Crystal & Space group & Functional & Effective LO phonon energy ħω_LO [meV] \\
\hline
Ba2Zn2P2O & C2/m & DFT (r2SCAN) & 36 \\
strontium yttrium telluride SrY2Te4 & P2/m & r²SCAN+rVV10 and r²SCAN & 22 \\
RhTe6Br3 & R-3c & r²SCAN+rVV10 and r²SCAN & 15 \\
iridium(III) bromide & C2/m & r²SCAN+rVV10 and r²SCAN & 20 \\
D-type holmium sesquisulfide & - & DFT (r2SCAN) & 36 \\
strontium selenide SrSe2 & I4/mcm & r²SCAN+rVV10 and r²SCAN & 22 \\
strontium zirconium selenide & Pnma & r²SCAN+rVV10 and r²SCAN & 25 \\
ZrSnS3 & Pnma & r²SCAN+rVV10 and r²SCAN & 30 \\
CaAgSb & P63mc & r²SCAN+rVV10 and r²SCAN & 21 \\
HfSe2 & R-3m & r²SCAN+rVV10 and r²SCAN & 23 \\
MoTeSe & R3m & r²SCAN+rVV10 and r²SCAN & 28 \\
magnesium zinc oxide MgZnO2 & Pna2_1 & DFT (r2SCAN) & 77 \\
AlN & F-43m & DFT (r2SCAN) & 113 \\
PrSF & P4/nmm & DFT (r2SCAN) & 43 \\
strontium yttrium silver selenide SrYAgSe3 & Cmcm & r²SCAN+rVV10 and r²SCAN & 23 \\
CdI2-type magnesium iodide & P-3m1 & r²SCAN+rVV10 and r²SCAN & 31 \\
Pd3As2S8 & P-3m1 & r²SCAN+rVV10 and r²SCAN & 28 \\
barium zirconium tin oxide Ba2ZrSnO6 & Fm-3m & DFT (r2SCAN) & 64 \\
half-Heusler LiMgBi & - & r²SCAN+rVV10 and r²SCAN & 32 \\
CuAu2PS4 & P1 & DFT (r2SCAN) & 25 \\
Sr2CaBiN & P4/mmm & r²SCAN+rVV10 and r²SCAN & 32 \\
platinum(IV) sulfide & R-3m & r²SCAN+rVV10 and r²SCAN & 41 \\
KHC3O2 & P21/c & DFT (r2SCAN) & 34 \\
Hg2SO4 & P2/c & r²SCAN+rVV10 and r²SCAN & 31 \\